Simulation summary

[PBEsol + non-self-consistent spin-orbit coupling on rescaled r2SCAN geometries] Pd2Si (P-62m, No. 189), freestanding 1.25 nm thick membrane with (0001) surface orientation, made, 7-atomic-layer slab, Pd/Si-terminated on both sides with an as-cut spacing of 1.75 Å to the next Pd/Si layer, transport along [1-100] at 300 K (remark: not checked against measurements): ballistic electrical conductance per unit width with a rigid -0.2 eV shift of the Fermi level = 4.83 G₀/nm, ballistic electrical conductance per unit width with a rigid -0.1 eV shift of the Fermi level = 4.23 G₀/nm, ballistic electrical conductance per unit width with a rigid +0.1 eV shift of the Fermi level = 4.59 G₀/nm, ballistic electrical conductance per unit width with a rigid +0.2 eV shift of the Fermi level = 5.18 G₀/nm
[HSE06 ΔSCF on r2SCAN+rVV10 geometries] In0.5Ga0.5As(110) (clean surface), O atom (in OH; bonded to H, and to As of the surface; donating an H bond to O) of reacted H2O2 (split into OH (on As) and OH (on Ga)), areal coverage of 0.69 per square nanometer (remark: its lab check passed, but had no case like this; the alloy is an ordered stand-in; other products may be lower): EB(O 1s) (adsorbate-free surface E_vac = 0, calibrated to one experimental line) = 535.55 eV
[DD-PBE0 on HSE06 geometries] hafnon (HfSiO4), P_Si–P_Si complex, charge +1, spin 1/2, about C1 symmetry, nucleus: O with 1 P at 1.68 Å and 2 Hf at 2.11 to 2.19 Å, 1.68 Å from the atom with the most spin (remark: this charge is never the stable one): isotropic hyperfine interaction with the oxygen-17 nucleus = -153 MHz, electron–nuclear dipolar coupling constant T for ¹⁷O (A∥ = A_iso + 2T) = -27.8 MHz, ¹⁷O quadrupolar coupling constant CQ = -4.26 MHz, ∫(ρ↑ − ρ↓) dV over the atom's Voronoi cell = 0.174 electrons
[LAK on r2SCAN geometries] non-crystalline In-Ga oxide of metal composition In:Ga = 1:1, O atom (bonded to 1 In and 3 Ga at 1.88 to 2.25 Å), pristine, quenched model 6 (remark: such values missed their lab check; a learned potential made the glass): ¹⁷O quadrupole coupling C_Q (eQV_zz/h) = 2.72 MHz
[rev-vdW-DF2] reaction SiBr* + H* → HBr* + Si* on Si-terminated ZrSi2(021) (axes c < a < b) (remark: not checked against measurements): ΔEr (each adsorbed species calculated separately) = 1.56 eV
[ωB97M-V/SMD//B3LYP-D4] the aqueous cleavage of the Si-N bond of Si(CH3)3-NHSiH3 (a cluster model of SiCN) by HO2⁻ (keeping its O-O bond), 3 further explicit waters, etchant at 1 mol/L, direct path with no adduct (remark: this method missed its lab check; ωB97M-V's Si-N barriers are far below those from measured etch rates): in vacuo electronic energy contribution to the free energy of activation at 25 °C = -17.0 kJ/mol, continuum solvation contribution to the Gibbs energy of activation at 25 °C = 41.7 kJ/mol, contribution of the zero-point energy change to the free energy of activation at 25 °C = 1.1 kJ/mol, ΔH_therm contribution to ΔG‡(25 °C) = -1.4 kJ/mol, -TΔS term in the Gibbs free energy barrier at 25 °C = 57.2 kJ/mol
[hybrid DFT (HSE06)] S_C–H complex near the SiO2/4H-SiC(11-20) interface, site 2.2 Å into 4H-SiC from slab interface 1 (remark: one site in one model; includes a wider rearrangement of the stack; this method missed its lab check): position of the +2/+1 charge transition level relative to the valence-band maximum of 4H-SiC = 0.10 eV
[rev-vdW-DF2//r2SCAN+rVV10] Ge(111) surface with each topmost Ge atom bonded to one H atom, etch step (*Ge)SiI3 + HF(g) → *GeH + SiI3F(g) (HF breaking the last Si-Ge back bond), 1.25 nm² surface cell (remark: r2SCAN+rVV10 missed its lab check on barriers; a lower path may exist): E(TS) − E(adsorbed reactants) = 1.80 eV, transition-state energy relative to the separated reactants = 1.59 eV, reverse activation barrier with respect to the adsorbed final state = 2.36 eV
[rev-vdW-DF2] Al(CH3)2Cl adsorbed on Al-terminated θ-CuAl2(001) precovered with 2.2 dmap per nm², 1.83 nm² cell, dmap: 1-dimethylamino-2-propoxide (remark: this method missed its lab check on clean surfaces; the surface itself rearranges): adsorption energy E_ads (negative = bound) = -1.34 eV
[r2SCAN ΔSCF on r2SCAN+rVV10 geometries] bare CoSi2(111) slab whose topmost trilayer is Si–Co–Si, Si atom (in Br2Si; bonded to 2 Br, and to Co and Si of the surface) of reacted SiBr4 (split into Br2Si (on Co and Si) and 2 × Br (on Co and Si)), areal coverage of 0.91 per square nanometer (remark: not checked against measurements; other products may be lower): EB(Si 2p3/2) + Φ(adsorbate-free surface) − EB(Si 2p3/2 of Si bonded to 4 Br in gas-phase SiBr4) = -3.81 eV, initial-state Si 2p3/2 binding energy shift (vs. Si bound to 4 Br in gaseous SiBr4, work function of the adsorbate-free surface added) = -0.94 eV, final-state (FS) term of the Si 2p3/2 CLS (ref. Si bound to 4 Br in SiBr4 gas, adsorbate-free surface WF added) = -2.87 eV
[r2SCAN+rVV10] acetic acid adsorbed on TiN(111), with a full layer of F in the places of the next N, coverage 1.08 × 10¹⁴ cm⁻², molecular state (remark: an idealized termination): sum of the net atomic Bader charges over the adsorbate = 0.01 e, adsorbate-induced work-function shift, Δφ = -0.08 eV
[r2SCAN+rVV10] bare Pt(111), etch step XeF2(g) → F (on 1 Pt) + XeF (on 1 Pt) (XeF2 breaking its Xe-F bond), 1.07 nm² cell (remark: its electronic state is in doubt): ZPE correction to the adsorption energy before reaction = 0 eV, ΔE_ZPE for the reaction, from isolated reactants to product = 0.00 eV
[r2SCAN with HSE06 band edges] ordered ZnSe0.25S0.75 (P-43m, No. 215), Mo_Zn center, alloy with ordered site occupancies: ZPL energy for electron capture by the +2 charge state = 1.85 eV, lattice reorganization energy λ (e⁻ capture, initial q = +2) = 0.42 eV, average phonon energy for electron capture in charge state +2 = 29 meV, lower-bound estimate of the Huang–Rhys parameter S for electron trapping in charge state +2 = 14.6, classical barrier for nonradiative electron capture in the +2 charge state = 1.21 eV, photoluminescence linewidth at room temperature for recombination of a conduction-band electron with the defect in charge state +2 = 0.37 eV
[harmonic transition-state theory on RPBE//rev-vdW-DF2] Ta(CH3)3Cl2* → Ta(CH2)(CH3)2Cl2* + H* step on Al-terminated Al3Ta(110) at a CH3 precoverage of 7.2 nm⁻², surface cell area 1.4 nm² (remark: the layer has a lower arrangement that the search missed; a lower path may have been missed; may be too fast, as any rise to the separated fragments isn't counted): decadic logarithm of the reactive sticking coefficient at 300 °C in the absence of blocking by the layer = -32.1
[transition-state theory on RPBE with PBEsol's prefactor] one Zn adatom at the A step of Pd(111), the step with a square microfacet (remark: the same calculation in r2SCAN+rVV10 missed its lab check on barriers; the slab's magnetism may be an artefact): k_edge per path for hopping along the step foot (T = 25 °C) = 1.2e+06 s⁻¹, k_edge per path for hopping along the step foot (T = 100 °C) = 2.5e+07 s⁻¹, k_edge per path for hopping along the step foot (T = 250 °C) = 7.9e+08 s⁻¹, k_edge per path for hopping along the step foot (T = 400 °C) = 5.4e+09 s⁻¹
[hybrid DFT (HSE06)] 4H-SiC (P63mc), Sc on Si's site next to a vacancy of C, on the hexagonal site of C and the quasi-cubic site of Si, net spin 0 μB at charge +1 and 1 μB at charge 0 (remark: such values missed their lab check): lattice relaxation energy in charge state +1, starting from the relaxed structure of charge state 0 = 0.50 eV, dimensionless Huang–Rhys coupling constant S for the defect relaxing in charge state +1 from its charge 0 geometry = 11, ħΩ (charge +1, +1/0 configuration coordinate) = 42 meV, lattice relaxation energy in charge state 0, starting from the relaxed structure of charge state +1 = 0.47 eV, dimensionless Huang–Rhys coupling constant S for the defect relaxing in charge state 0 from its charge +1 geometry = 9.9, ħΩ (charge 0, +1/0 configuration coordinate) = 41 meV